Calculations on Zn2InTaN4 in Pmn2_1 with r2SCAN meta-GGA yield a nearest neighbours (Ta–N) of 1.94 Å, a nearest neighbours (Zn–N) of 2.03 Å and a nearest neighbours (In–N) of 2.14 Å. Calculations on lithium hexafluoroantimonate in R-3 with r2SCAN meta-GGA yield a quadrupole coupling size (Sb) of 6.35 MHz, a highest NQR line (Sb) of 1.91 MHz, a field gradient Vzz (F) of 16.1 ×10²¹ V/m² and a field gradient's asymmetry (F) of 0.06. Calculations on Ba2YAg5Se6 in C2/m with r2SCAN meta-GGA yield a r2SCAN gap without the coupling of 1.43 eV. With r2SCAN meta-GGA, we obtain for MgRu2As2 in I4/mmm a reflectance (450 nm) of 42 %, a reflectance (550 nm) of 49 %, a reflectance (633 nm) of 41 % and a reflectance (650 nm) of 40 %. Calculations on bcc rubidium with r2SCAN meta-GGA yield a permittivity at 633 nm (ε1) of -2.5 and a permittivity at 633 nm (ε2) of 0.45. With r2SCAN meta-GGA, we obtain for SrPd2Ga3 in Cmcm a states at the Fermi level per eV per atom of its element (Sr 4d) of 0.46, a states at the Fermi level per eV per atom of its element (Pd 4d) of 0.27, a states at the Fermi level per eV per atom of its element (Ga 4s) of 0.042 and a states at the Fermi level per eV per atom of its element (Ga 4p) of 0.45. Calculations on Ca2MgSn in P4/mmm with r2SCAN meta-GGA yield a resistivity times mean free path along worst axis of 53.8 ×10⁻¹⁶ Ω m². With r2SCAN meta-GGA, we obtain for Ti4Co5In in P4/mmm a plasma frequency of 3.43 eV, a rms Fermi velocity of 3.72 ×10⁵ m/s, a resistivity times mean free path of 16.5 ×10⁻¹⁶ Ω m², a lowest plasma frequency of 2.29 eV, a highest plasma frequency of 3.88 eV and a resistivity times mean free path along best axis of 13.2 ×10⁻¹⁶ Ω m². With r2SCAN meta-GGA, we obtain for TiCoNiAl in F-43m a magnetic moment of 0.50 μB per atom. With r2SCAN+U+rVV10, we obtain for CsTlNiBr6 in P312 a volume of 36.6 Å³ per atom. Calculations on Ce8Re13B12 in R-3m with r2SCAN meta-GGA yield a states at the Fermi level per eV per atom of its element (Ce 5d) of 0.41, a states at the Fermi level per eV per atom of its element (Ce 4f) of 1.80, a states at the Fermi level per eV per atom of its element (Re 5d) of 0.61 and a states at the Fermi level per eV per atom of its element (B 2p) of 0.12. Calculations on BaYCl5 in C2/c with r2SCAN+rVV10 yield an electron effective mass of 1.80 electron masses. Calculations on Ba2InZrO6 in P4/mmm with r2SCAN meta-GGA yield a colour CIELAB (L*) of 26, a colour CIELAB (a*) of -7, a colour CIELAB (b*) of -12 and a colour CIELAB (C*) of 14. With r2SCAN meta-GGA, we obtain for LaMg2Zn3 in P6/mmm an electrons per atom (filled shells, La 5d) of 3.1, a band centre from the Fermi level (filled shells, La 5d) of -1.66 eV, an electrons per atom (filled shells, La 4f) of 0.2, a band centre from the Fermi level (filled shells, La 4f) of -1.01 eV, an electrons per atom (filled shells, Zn 3d) of 10 and a band centre from the Fermi level (filled shells, Zn 3d) of -7.33 eV. With r2SCAN+rVV10, we obtain for C8H6O5Pb in P2_1/c a mean Bader charge (Pb) of 1.53 e, a mean Bader charge (H) of 0.27 e, a mean Bader charge (C) of 0.40 e and a mean Bader charge (O) of -1.27 e. Calculations on Ru-99 Mossbauer data on LiBa3Ru2O9 in Cmcm with r2SCAN meta-GGA yield an isomer shift against Ru metal (Ru) of 0.18 mm/s, a quadrupole coupling (Ru) of -0.49 mm/s, a field gradient Vzz (Ru) of -6.33 ×10²¹ V/m² and a field gradient's asymmetry (Ru) of 0.33. With r2SCAN meta-GGA, we obtain for Sr2CeBiO6 in P21/c an absorption of a small sphere in water (400 to 700 nm) of 10 μm²/μm³ and an absorption of a small sphere in water (700 to 1350 nm) of 2.0 μm²/μm³. Calculations on Tl5CrSe4 in C2/m with HSE06 hybrid DFT yield a calculated band gap of 0.14 eV. Calculations on Ca3Ni4Cu4 in I-43m with r2SCAN meta-GGA yield a states at the Fermi level of 0.18 per eV per atom. Calculations on FrAuSe2 in P4/mbm with r2SCAN+rVV10 yield an electron mass (in the ab plane) of 1.6 m_e and an electron mass (along c) of 0.26 m_e. Calculations on Y3Ni4Sn2 in C2/m with r2SCAN meta-GGA yield a colour CIELAB (L*) of 77, a colour CIELAB (a*) of 1, a colour CIELAB (b*) of 7 and a colour CIELAB (C*) of 7. With r2SCAN meta-GGA, we obtain for K3(S2O7)(HSO4) in P2_1/c an electrons per atom (filled shells, K 3p) of 6.0, a band centre from the valence band top (filled shells, K 3p) of -10.77 eV, an electrons per atom (filled shells, H 1s) of 0.4, a band centre from the valence band top (filled shells, H 1s) of -8.46 eV, an electrons per atom (filled shells, S 3p) of 1.3 and a band centre from the valence band top (filled shells, S 3p) of -6.11 eV. Calculations on Na2SrNpBr8 in P2/m with HSE06 hybrid DFT yield a calculated least direct gap of 2.32 eV. With r2SCAN meta-GGA, we obtain for YScCu2Sn2 in P3m1 a permittivity at 633 nm (ε1) of 3.1 and a permittivity at 633 nm (ε2) of 30. Calculations on Ba2Ag3Ga4Sn in P-4m2 with r2SCAN meta-GGA yield a resistivity times mean free path along worst axis of 37.6 ×10⁻¹⁶ Ω m². Calculations on K2Ce2MnSe6 in C2/m with r2SCAN+rVV10 yield a volume of 30.5 Å³ per atom. With r2SCAN+U, we obtain for Sr3MnFeO7 in I4mm a magnetisation of 0.32 T. With r2SCAN meta-GGA, we obtain for LaPt4Zn6 in P-6m2 a states at the Fermi level per eV per atom of its element (La 5d) of 0.55, a states at the Fermi level per eV per atom of its element (La 4f) of 0.061, a states at the Fermi level per eV per atom of its element (Pt 5d) of 0.14 and a states at the Fermi level per eV per atom of its element (Zn 3d) of 0.007. Calculations on La5Sn3Br in P6_3/mcm with r2SCAN meta-GGA yield a formation energy of -1.15 eV per atom. With r2SCAN+U, we obtain for Mg2CrWO6 in P21/c a magnetic moment of 0.40 μB per atom. Calculations on Pd3PtB2 in Pm with r2SCAN meta-GGA yield an interband ε2 (0.5 eV) of 16, an interband ε2 (0.75 eV) of 11, an interband ε2 (1 eV) of 9.9, an interband ε2 (1.25 eV) of 6.7, an interband ε2 (1.5 eV) of 8.5 and an interband ε2 (2 eV) of 15. With r2SCAN meta-GGA, we obtain for ScPd2Ga in Fm-3m an electrons per atom (filled shells, Sc 3d) of 1.7, a band centre from the Fermi level (filled shells, Sc 3d) of -2.79 eV, an electrons per atom (filled shells, Pd 4d) of 9.3, a band centre from the Fermi level (filled shells, Pd 4d) of -3.58 eV, an electrons per atom (filled shells, Ga 4s) of 1.2 and a band centre from the Fermi level (filled shells, Ga 4s) of -6.92 eV.